Computed values

| Crystal | System | Method | Remark | N$_{s}$↑ − N$_{s}$↓ in the atom's PAW sphere [electrons] | p-orbital spin population in the atom's PAW sphere [electrons] | d-projected spin population within the atomic PAW sphere [electrons] |
|---|---|---|---|---|---|---|
| amorphous mixed oxide of indium, gallium and zinc in the atomic proportions 1:1:2 | In atom (neighbours O at 2.07, 2.08, 2.11 and 2.12 Å; nearest metal Zn at 2.91 Å; 4.34 Å from the defect) at an O vacancy holding one H (charge 0; as H on metal; the missing O was bonded to 1 In, 1 Ga and 2 Zn; nearest metals In at 2.0 Å, In at 2.0 Å, Zn at 2.1 Å, Ga at 2.6 Å and Zn at 3.3 Å) | DFT (r2SCAN) | a learned potential made the glass; it may ionize in a larger cell; this form is never the stable one in HSE06 | 0.005 | 0.001 | 0.000 |